DFT results

* hexagonal calcium antimonide Ca5Sb3 (space group #193), (10-10) face: DFT-PBEsol γ_surf 0.72 J/m^2
* monoclinic bismuth titanate (space group #9): r2SCAN+U computed energy gap 2.93 eV [observed: Bi4Ti3O12 (phase not stated): band gap 2.9 eV]
* Lu3Os4Si13 (space group Pm-3n): DFT (r2SCAN) modulus of elasticity in shear 96 GPa, Young's modulus 238 GPa
* tetragonal Ag3GeTe4 (space group #121): r2SCAN+rVV10 net spin moment 0.00 μB per atom
* orthorhombic strontium zinc silicide Sr4Zn3Si (space group #25): DFT (r2SCAN) energy release (−ΔE) on reactive uptake of N2 4.24 eV per molecule, first-step N2 uptake by mass 4.9 %
* tetragonal copper cadmium gallium selenide CuCd2GaSe4 (space group #121): DFT (r2SCAN) bulk modulus B 59 GPa
* cubic tantalum cobalt germanide Ta6Co16Ge7 (space group #225), (110) face: DFT (r2SCAN) γ_surf 2.17 J/m^2
* hexagonal yttrium palladium boride YPd2B (space group #180), (10-11) face: DFT (r2SCAN) γ_surf 1.74 J/m^2
* tetragonal magnesium germanium arsenide (space group #122): AFQMC on the volume (with the RPA's size correction) bulk modulus from auxiliary-field quantum Monte Carlo 63.3 GPa, volume from auxiliary-field quantum Monte Carlo 24.52 Å^3/atom, ΔV/V (AFQMC − DFT) -0.6 %
* cubic lanthanum iridium oxide La4Ir6O19 (space group #197): DFT (r2SCAN) modulus of elasticity in shear 63 GPa, Young's modulus 164 GPa
* cubic hafnium platinum antimonide Hf3Pt3Sb4 (space group #220): DFT (r2SCAN) modulus of elasticity in shear 54 GPa, Young's modulus 143 GPa
* tetragonal lithium aluminum titanium oxide LiAlTiO4 (space group #95): hybrid DFT (HSE06) computed energy gap 4.72 eV
* orthorhombic KGe2N3 (space group #36): DFT (r2SCAN) net spin moment 0.00 μB per atom
* monoclinic fluoranil (space group #14), (001) face: r2SCAN+rVV10 γ_surf 0.15 J/m^2
* AlSi2P (space group I-42d): DFT (r2SCAN) formation energy per atom -0.01 eV atom⁻¹
* tetragonal Li2BeGeSe4 (space group #82): DFT (r2SCAN) modulus of elasticity in shear 21 GPa, Young's modulus 55 GPa